First-principles data

formula	system	theory	remark	switching barrier [meV per 5-atom cell]
single-layer Al$_{2}$Se$_{3}$ with an α-In$_{2}$Se$_{3}$-type structure	uniform polarization reversal at fixed lattice	PBEsol	not checked against measurements	67.32